DFT results

We ran DFT-r2SCAN on [1-210]-tilt (30-34) symmetric grain boundary in hexagonal close-packed zirconium (remark: not checked against measurements) and found that its work of separation of the perfect crystal along the grain boundary planes is 3.50 J m-2.
When an isolated pair of neutral Rb and Ta atoms (lowest electronic state found, classical scattering by the repulsive part of the potential, by centre-of-mass energy) is calculated with scalar-relativistic r2SCAN (remark: not checked against measurements), the momentum-transport cross section for collisions at 100 eV is 5.13 Å², the momentum-transport cross section for collisions at 300 eV is 3.24 Å², the momentum-transport cross section for collisions at 1000 eV is 1.81 Å² and the momentum-transport cross section for collisions at 3000 eV is 1.00 Å².